* Zn<sub>2</sub>GeSiN<sub>4</sub> (I-4): GGA-PBEsol static dielectric constant 10
* KLi<sub>2</sub>Sb (Fm-3m): GGA-PBEsol static dielectric constant 17
* LuHOSe (P2<sub>1</sub>/m): r²SCAN+D3(BJ) static dielectric constant 13
* GaAl<sub>3</sub>As<sub>4</sub> (Pmm2): r²SCAN+D4 static dielectric constant 11